Computed values

amorphous In-Ga-Zn oxide (In:Ga:Zn = 2:1:3), O atom (bonded to 2 In and 1 Zn; 3.80 Å from the defect) at interstitial H (charge +1; as a hydroxyl; nearest metals In at 2.5 Å, Zn at 2.6 Å, In at 2.6 Å, Zn at 2.7 Å and Zn at 2.8 Å)
functional: HSE06 on r²SCAN geometries
remark: such values missed their lab check; a learned potential made the glass
¹⁷O quadrupolar coupling constant C_Q: 6.00 MHz